Simulation summary

We ran r2SCAN on r2SCAN+rVV10 geometries on a free-standing (100) film of 6 cation layers cut from polar orthorhombic (Pca21) Hf0.5Zr0.5O2 (polar axis c, Hf and Zr in alternate planes, 1×2 cell, bare, doped with 1 Ta for Hf and 1 N for O per 51 Å² cell, dopants in the middle layers) (remark: not checked against measurements; the doped film is only metastable) and found that its solution energy, taking up monoclinic TaON and giving off monoclinic HfO2 is 0.490 eV per Ta.